First-principles data

formula	space group	theory	result
AgAl₆In₂Zn	Amm2	BLYP	mean density of states in a window of roughly ±0.4 eV centred on EF 0.336 states/eV per atom
Cu₂Pd₅Pt	I4/mmm	GGA-PBEsol	mean density of states in a window of roughly ±0.4 eV centred on EF 1.290 states/eV per atom; Voigt–Reuss–Hill shear modulus 60.13 GPa; aggregate Young's modulus Y (VRH) 164.4 GPa; highest phonon frequency at q = 0 for the cell used in the calculation 239.5 cm⁻¹; enthalpy of mixing ΔH_mix from the P4/mmm end members Pt₃Cu and Pd₃Cu -7.741 meV per atom; νH 0.367
Pd2Pt2Ge	Pm	DFT-LDA	mean density of states in a window of roughly ±0.4 eV centred on EF 0.596 states/eV per atom
Ag₂CuS₄Sn	Fmm2	r2SCAN meta-GGA	mean density of states in a window of roughly ±0.4 eV centred on EF 0.528 states/eV per atom; Voigt–Reuss–Hill shear modulus 16.78 GPa; aggregate Young's modulus Y (VRH) 46.38 GPa; highest phonon frequency at q = 0 for the cell used in the calculation 321.8 cm⁻¹; νH 0.382; polycrystalline longitudinal elastic wave velocity vl 4.219 km s⁻¹
Cu₄Ni₂Sb₃Sn₃	R32	HISS	mean density of states in a window of roughly ±0.4 eV centred on EF 0.307 states/eV per atom
InMg₂SnSr	Fmm2	r2SCAN meta-GGA	mean density of states in a window of roughly ±0.4 eV centred on EF 0.254 states/eV per atom
As₆Ca₃W₂	I4/mmm	r2SCAN meta-GGA	mean density of states in a window of roughly ±0.4 eV centred on EF 0.538 states/eV per atom
Ru5PtAl6	C2/m	SG4	mean density of states in a window of roughly ±0.4 eV centred on EF 0.633 states/eV per atom; enthalpy of mixing ΔH_mix from the Pm3̄m end members RuAl and PtAl -66.30 meV per atom
Ge₄SSe₆Te	P3m1	MVS	mean density of states in a window of roughly ±0.4 eV centred on EF 0.268 states/eV per atom
PdTa₂Zn₂Zr	I4mm	r2SCAN+D3(BJ)-ATM	mean density of states in a window of roughly ±0.4 eV centred on EF 0.780 states/eV per atom
Ga₃GeMg₆Si₂	C2	HSE06 hybrid DFT	mean density of states in a window of roughly ±0.4 eV centred on EF 0.169 states/eV per atom; enthalpy of mixing ΔH_mix from the Amm2 end members Mg₂GaSi and Mg₂GaGe 0.259 meV per atom
As₄NbSe₄Ta₃	Pm	DFT-LDA	mean density of states in a window of roughly ±0.4 eV centred on EF 0.542 states/eV per atom